Computed values

| Formula | Space group | System | Theory | Result |
|---|---|---|---|---|
| MgPS2Se | No. 12 | evaluated at temperature T = 600 K | r2SCAN+rVV10 | lattice thermal conductivity along the a axis within a single 100 nm grain 2.9 W m⁻¹ K⁻¹; intragrain lattice thermal conductivity along b for a grain size of 100 nm 2.9 W m⁻¹ K⁻¹; intragranular κ_lat along the c axis (grain size 100 nm) 0.77 W m⁻¹ K⁻¹ |
| SeTi2 | No. 58 | - | r2SCAN | closest Ti–Se contact distance 2.54 Å |